Simulation summary

With r²SCAN, we obtain for AuCu6Zn in P-6m2, hexagonal a DOS at the Fermi level (SOC included) of 0.29 per eV per atom.
Calculations on Fe3Te3Tl in P21/m, monoclinic with r²SCAN yield a DOS at the Fermi level (SOC included) of 0.64 per eV per atom.
Calculations on PdSe2Te2 in C2/m, monoclinic with r²SCAN+rVV10 yield a DOS at the Fermi level (SOC included) of 0.38 per eV per atom.
Calculations on AuCa2Ni in Amm2, orthorhombic with r²SCAN yield a DOS at the Fermi level (SOC included) of 0.40 per eV per atom.
With r²SCAN, we obtain for Ba2InPd4Sn in P-3m1, trigonal a DOS at the Fermi level (SOC included) of 0.46 per eV per atom.
Calculations on Ag6Sn in R-3m with r²SCAN yield a DOS at the Fermi level (SOC included) of 0.26 per eV per atom.
Calculations on Ag3Ba2Bi4In in P-4m2, tetragonal with r²SCAN+rVV10 yield a DOS at the Fermi level (SOC included) of 0.24 per eV per atom.
Calculations on Au2Ba5Ga2 in Cmce, orthorhombic with r²SCAN yield a DOS at the Fermi level (SOC included) of 0.78 per eV per atom.
With r²SCAN+rVV10, we obtain for Y4CuTe2Se in P2/m a DOS at the Fermi level (SOC included) of 0.64 per eV per atom.
With r²SCAN, we obtain for V2WAl in P4/mmm a DOS at the Fermi level (SOC included) of 0.58 per eV per atom and a cohesion energy calculated with SO coupling of 5.29 eV per atom.
Calculations on Mg2TaAlB8 in P6/mmm with r²SCAN yield a DOS at the Fermi level (SOC included) of 0.17 per eV per atom and a cohesion energy calculated with SO coupling of 5.68 eV per atom.
With r²SCAN, we obtain for Ba2CuIr3Sn4 in P-4m2, tetragonal a DOS at the Fermi level (SOC included) of 0.69 per eV per atom.
With r²SCAN, we obtain for Hf2NbOTi in P4/mmm, tetragonal a DOS at the Fermi level (SOC included) of 0.74 per eV per atom and a cohesion energy calculated with SO coupling of 6.29 eV per atom.
With r²SCAN, we obtain for La2Cu4ZnSn in P-3m1 a DOS at the Fermi level (SOC included) of 0.66 per eV per atom.
With r²SCAN, we obtain for ZrPdAu2 in Pmmn a DOS at the Fermi level (SOC included) of 0.45 per eV per atom.
With r²SCAN, we obtain for NiSb2V in Pnma, orthorhombic a DOS at the Fermi level (SOC included) of 0.43 per eV per atom.
With r²SCAN, we obtain for HfMgP4Sc2 in P2/m, monoclinic a DOS at the Fermi level (SOC included) of 0.11 per eV per atom and a cohesion energy calculated with SO coupling of 5.02 eV per atom.
With r²SCAN, we obtain for NiPt6Sn in P4/mmm, tetragonal a DOS at the Fermi level (SOC included) of 0.83 per eV per atom.
Calculations on Au5Ca2Ga4 in Fmmm, orthorhombic with r²SCAN yield a DOS at the Fermi level (SOC included) of 0.34 per eV per atom.
Calculations on AuPdZr4 in Cmmm, orthorhombic with r²SCAN yield a DOS at the Fermi level (SOC included) of 0.57 per eV per atom.
Calculations on HfScZr2 in R3m, rhombohedral with r²SCAN yield a DOS at the Fermi level (SOC included) of 1.08 per eV per atom and a cohesion energy calculated with SO coupling of 5.26 eV per atom.
With r²SCAN, we obtain for BLa2NiPt6 in R-3m, rhombohedral a DOS at the Fermi level (SOC included) of 0.39 per eV per atom and a cohesion energy calculated with SO coupling of 5.76 eV per atom.
Calculations on CuFeSb2 in P-3m1, trigonal with r²SCAN yield a DOS at the Fermi level (SOC included) of 0.51 per eV per atom.
Calculations on IrNb2Zr in F-43m, cubic with r²SCAN yield a DOS at the Fermi level (SOC included) of 0.65 per eV per atom and a cohesion energy calculated with SO coupling of 6.60 eV per atom.